DFT results

hydroxylated (0001) slab of wurtzite ZnO (bridging OH: 5.6 nm⁻²), surface O atom (bonded to H and 2 Zn; donating an H bond to O; 0.1 Å above the adsorbate-free surface's top heavy atom) beside the adsorbed product of the step O-H* + Ga(NMe2)3 → O-Ga(NMe2)2* + HNMe2, 0.92 nm⁻² coverage / r²SCAN+rVV10 (remark: the slab has an unscreened polarization field; the product may have lower forms) / O–H bond length: 0.98 Å / O–Zn bond length: 2.02 Å / H···O distance of the donated hydrogen bond: 1.89 Å